Simulation summary

* InLuZn (space group P-62m): rMS-RPBEl (remark: doubtful) density of states within about 0.2 eV of the Fermi level 0.387 states/eV per atom
* CdRu2Y3 (space group P4/mmm), on the lattice of Y3Ru2In: GAM density of states within about 0.2 eV of the Fermi level 0.730 states/eV per atom
* Nb6GePt (space group Pm-3): HSE06 (remark: doubtful: the average over energy may be far from the value at the Fermi level itself, and can even change the other way) density of states within about 0.2 eV of the Fermi level 1.257 states/eV per atom
* Cu4PtSr (space group P-6m2): LDA density of states within about 0.2 eV of the Fermi level 0.283 states/eV per atom
* Ti3S2Se3Te (space group P3m1): r2SCAN+rVV10 density of states within about 0.2 eV of the Fermi level 0.280 states/eV per atom, shear modulus (Hill average) 24.58 GPa, Young's modulus (Hill average) 60.23 GPa, elastic constant C11 116.3 GPa, elastic constant C12 27.49 GPa, elastic constant C13 11.50 GPa
* AuPtLa2 (space group R-3m): AM05 density of states within about 0.2 eV of the Fermi level 0.577 states/eV per atom, mean Fermi velocity 4.954 10⁵ m/s
* ordered Mo0.25W0.75 (space group Immm), +2% biaxial strain in the (010) plane: PBEsol density of states within about 0.2 eV of the Fermi level 0.496 states/eV per atom, mean Fermi velocity 7.151 10⁵ m/s, energy relative to the unstrained cell 19.72 meV/atom, mean in-plane stress, positive in tension 9.760 GPa
* Pd2Nb (space group I4/mmm): optB86b-vdW density of states within about 0.2 eV of the Fermi level 0.741 states/eV per atom, mean Fermi velocity 3.200 10⁵ m/s
* Al4Ni3Ag (space group Cmmm): LDA density of states within about 0.2 eV of the Fermi level 0.316 states/eV per atom
* PdBaAs2 (space group Cmcm): r²SCAN density of states within about 0.2 eV of the Fermi level 0.343 states/eV per atom
* Cu8Ni (space group I4/mmm): SOGGA density of states within about 0.2 eV of the Fermi level 0.342 states/eV per atom
* AuPt2 (space group P-3m1): PBEsol density of states within about 0.2 eV of the Fermi level 1.172 states/eV per atom, mean Fermi velocity 4.171 10⁵ m/s, Drude plasma energy (mean over directions) 6.989 eV, Drude plasma energy (in the basal plane) 7.358 eV, Drude plasma energy (along c) 6.188 eV, resistivity times mean free path, ρλ (mean over directions) 5.662 10⁻¹⁶ Ω m²
* Cu2NbTi3 (space group P4/mmm), on the lattice of Ti3NbPd2: HSEsol (remark: doubtful: the cell isn't fully relaxed) density of states within about 0.2 eV of the Fermi level 0.722 states/eV per atom, spin polarisation near the Fermi level -12.90 %, largest spin moment on one atom 1.180 μB
* B2 CuPd (space group Pm-3m): LDA density of states within about 0.2 eV of the Fermi level 0.992 states/eV per atom, mean Fermi velocity 3.095 10⁵ m/s
* FeIrSrB2 (space group I-4m2): AM05 density of states within about 0.2 eV of the Fermi level 0.714 states/eV per atom, spin polarisation near the Fermi level -40.54 %, largest spin moment on one atom 0.510 μB
* PbO2 (space group C2/m): N12 density of states within about 0.2 eV of the Fermi level 0.202 states/eV per atom